## amorphous phase of In-Ga-Zn-O with 1:1:4 cation stoichiometry, metal with a share of the trapped electrons at interstitial H (charge -1; with two electrons trapped on metals)
DFT-r2SCAN results
remark: such values missed their lab check; a learned potential made the glass; most sites may ionize in a larger cell; some sites include a lasting rearrangement of the glass; most sites are probably less stable than at charge +1
zinc-67 quadrupolar coupling magnitude C_Q averaged across 9 sites where the atom is zinc: 18.8 MHz
⁶⁷Zn NMR quadrupolar coupling magnitude abs(C_Q), lowest of 9 Zn sites: 11.3 MHz
largest absolute ⁶⁷Zn quadrupole coupling constant C_Q among 9 sites occupied by Zn: 30.3 MHz
site-to-site variation in the absolute ⁶⁷Zn quadrupole coupling constant C_Q (1σ, 9 zinc sites): 6.7 MHz

## low-density amorphous InGaZnO₄ (4.75 g/cm³), metal atom (of those within 4 Å) whose 1s level changes most at an O vacancy (charge +2)
LAK on r²SCAN geometries results
remark: such values missed their lab check; a learned potential made the glass; some sites include a lasting rearrangement of the glass
zinc-67 quadrupolar coupling magnitude C_Q averaged across 10 sites where the atom is zinc: 48.9 MHz
⁶⁷Zn NMR quadrupolar coupling magnitude abs(C_Q), lowest of 10 Zn sites: 15.0 MHz
largest absolute ⁶⁷Zn quadrupole coupling constant C_Q among 10 sites occupied by Zn: 58.1 MHz
site-to-site variation in the absolute ⁶⁷Zn quadrupole coupling constant C_Q (1σ, 10 zinc sites): 12.6 MHz
⁷¹Ga nuclear quadrupole coupling constant C_Q (mean absolute value, 8 sites with Ga in that position): 33.4 MHz
lowest gallium-71 quadrupolar coupling magnitude C_Q across 8 sites where the atom is gallium: 11.7 MHz

## amorphous gallium-zinc oxide (1:2 Ga:Zn), metal with a share of the trapped electrons at interstitial H (charge -1; with two electrons trapped on metals)
DFT-r2SCAN results
remark: such values missed their lab check; a learned potential made the glass; some sites may ionize in a larger cell; some sites include a lasting rearrangement of the glass; most sites are probably less stable than at charge +1
zinc-67 quadrupolar coupling magnitude C_Q averaged across 9 sites where the atom is zinc: 24.4 MHz
⁶⁷Zn NMR quadrupolar coupling magnitude abs(C_Q), lowest of 9 Zn sites: 16.9 MHz
largest absolute ⁶⁷Zn quadrupole coupling constant C_Q among 9 sites occupied by Zn: 40.8 MHz
site-to-site variation in the absolute ⁶⁷Zn quadrupole coupling constant C_Q (1σ, 9 zinc sites): 6.9 MHz
⁷¹Ga nuclear quadrupole coupling constant C_Q (mean absolute value, 5 sites with Ga in that position): 20.1 MHz
lowest gallium-71 quadrupolar coupling magnitude C_Q across 5 sites where the atom is gallium: 15.7 MHz

## amorphous In-Ga-Zn oxide (In:Ga:Zn = 2:1:2), metal atom (of those within 4 Å) whose 1s level changes most at an O vacancy (charge +2)
DFT-r2SCAN results
remark: such values missed their lab check; a learned potential made the glass; some sites include a lasting rearrangement of the glass
zinc-67 quadrupolar coupling magnitude C_Q averaged across 5 sites where the atom is zinc: 20.5 MHz
⁶⁷Zn NMR quadrupolar coupling magnitude abs(C_Q), lowest of 5 Zn sites: 17.6 MHz
largest absolute ⁶⁷Zn quadrupole coupling constant C_Q among 5 sites occupied by Zn: 25.8 MHz
site-to-site variation in the absolute ⁶⁷Zn quadrupole coupling constant C_Q (1σ, 5 zinc sites): 3.2 MHz

## amorphous gallium-zinc oxide (1:5 Ga:Zn), nearest metal to an H on metal at interstitial H (charge -1)
HSE06 on r²SCAN geometries results
remark: such values missed their lab check; a learned potential made the glass; some sites include a lasting rearrangement of the glass; most sites probably have a lower form
zinc-67 quadrupolar coupling magnitude C_Q averaged across 7 sites where the atom is zinc: 21.1 MHz
⁶⁷Zn NMR quadrupolar coupling magnitude abs(C_Q), lowest of 7 Zn sites: 10.2 MHz
largest absolute ⁶⁷Zn quadrupole coupling constant C_Q among 7 sites occupied by Zn: 35.5 MHz
site-to-site variation in the absolute ⁶⁷Zn quadrupole coupling constant C_Q (1σ, 7 zinc sites): 7.8 MHz

## amorphous gallium-zinc oxide (1:1 Ga:Zn), nearest metal to an H on metal at an O vacancy holding one H (charge +1)
LAK on r²SCAN geometries results
remark: such values missed their lab check; a learned potential made the glass; some sites include a lasting rearrangement of the glass
zinc-67 quadrupolar coupling magnitude C_Q averaged across 4 sites where the atom is zinc: 16.5 MHz
⁶⁷Zn NMR quadrupolar coupling magnitude abs(C_Q), lowest of 4 Zn sites: 8.2 MHz
largest absolute ⁶⁷Zn quadrupole coupling constant C_Q among 4 sites occupied by Zn: 23.1 MHz
site-to-site variation in the absolute ⁶⁷Zn quadrupole coupling constant C_Q (1σ, 4 zinc sites): 6.2 MHz

## amorphous indium-zinc oxide (1:1 In:Zn), nearest metal to an H on metal at an O vacancy holding one H (charge +1)
HSE06 on r²SCAN geometries results
remark: such values missed their lab check; a learned potential made the glass; some sites include a lasting rearrangement of the glass
zinc-67 quadrupolar coupling magnitude C_Q averaged across 6 sites where the atom is zinc: 21.9 MHz
⁶⁷Zn NMR quadrupolar coupling magnitude abs(C_Q), lowest of 6 Zn sites: 10.7 MHz
largest absolute ⁶⁷Zn quadrupole coupling constant C_Q among 6 sites occupied by Zn: 32.5 MHz
site-to-site variation in the absolute ⁶⁷Zn quadrupole coupling constant C_Q (1σ, 6 zinc sites): 7.7 MHz

## amorphous phase of In-Ga-Zn-O with 10:1:1 cation stoichiometry, metal atom (of those within 4 Å) whose 1s level changes most at interstitial H (charge +1)
DFT-r2SCAN results
remark: such values missed their lab check; a learned potential made the glass
zinc-67 quadrupolar coupling magnitude C_Q averaged across 5 sites where the atom is zinc: 23.0 MHz
⁶⁷Zn NMR quadrupolar coupling magnitude abs(C_Q), lowest of 5 Zn sites: 13.0 MHz
largest absolute ⁶⁷Zn quadrupole coupling constant C_Q among 5 sites occupied by Zn: 36.2 MHz
site-to-site variation in the absolute ⁶⁷Zn quadrupole coupling constant C_Q (1σ, 5 zinc sites): 9.2 MHz

## amorphous In-Zn oxide (In:Zn = 1:2), metal with a share of the trapped electrons at interstitial H (charge -1; with two electrons trapped on metals)
DFT-r2SCAN results
remark: such values missed their lab check; a learned potential made the glass; most sites may ionize in a larger cell; most sites are probably less stable than at charge +1
zinc-67 quadrupolar coupling magnitude C_Q averaged across 4 sites where the atom is zinc: 17.9 MHz
⁶⁷Zn NMR quadrupolar coupling magnitude abs(C_Q), lowest of 4 Zn sites: 14.8 MHz
largest absolute ⁶⁷Zn quadrupole coupling constant C_Q among 4 sites occupied by Zn: 22.9 MHz
site-to-site variation in the absolute ⁶⁷Zn quadrupole coupling constant C_Q (1σ, 4 zinc sites): 3.5 MHz

## amorphous phase of In-Ga-Zn-O with 2:1:1 cation stoichiometry, nearest metal to an H on metal at an O vacancy holding one H (charge +1)
LAK on r²SCAN geometries results
remark: such values missed their lab check; a learned potential made the glass; some sites include a lasting rearrangement of the glass
zinc-67 quadrupolar coupling magnitude C_Q averaged across 6 sites where the atom is zinc: 21.6 MHz
⁶⁷Zn NMR quadrupolar coupling magnitude abs(C_Q), lowest of 6 Zn sites: 15.8 MHz
largest absolute ⁶⁷Zn quadrupole coupling constant C_Q among 6 sites occupied by Zn: 32.4 MHz
site-to-site variation in the absolute ⁶⁷Zn quadrupole coupling constant C_Q (1σ, 6 zinc sites): 5.9 MHz

## amorphous In-Ga-Zn oxide (In:Ga:Zn = 5:1:3), metal with a share of the trapped electrons at interstitial H (charge -1; with two electrons trapped on metals)
HSE06 on r²SCAN geometries results
remark: such values missed their lab check; a learned potential made the glass; most sites may ionize in a larger cell; most sites include a lasting rearrangement of the glass; most sites are probably less stable than at charge +1
zinc-67 quadrupolar coupling magnitude C_Q averaged across 5 sites where the atom is zinc: 21.5 MHz
⁶⁷Zn NMR quadrupolar coupling magnitude abs(C_Q), lowest of 5 Zn sites: 18.6 MHz
largest absolute ⁶⁷Zn quadrupole coupling constant C_Q among 5 sites occupied by Zn: 23.5 MHz
site-to-site variation in the absolute ⁶⁷Zn quadrupole coupling constant C_Q (1σ, 5 zinc sites): 2.5 MHz

## amorphous indium-zinc oxide (1:3 In:Zn), nearest metal to an H on metal at an O vacancy holding two H (charge 0)
DFT-r2SCAN results
remark: such values missed their lab check; a learned potential made the glass; some sites include a lasting rearrangement of the glass
zinc-67 quadrupolar coupling magnitude C_Q averaged across 7 sites where the atom is zinc: 19.7 MHz
⁶⁷Zn NMR quadrupolar coupling magnitude abs(C_Q), lowest of 7 Zn sites: 14.0 MHz
largest absolute ⁶⁷Zn quadrupole coupling constant C_Q among 7 sites occupied by Zn: 30.3 MHz
site-to-site variation in the absolute ⁶⁷Zn quadrupole coupling constant C_Q (1σ, 7 zinc sites): 5.2 MHz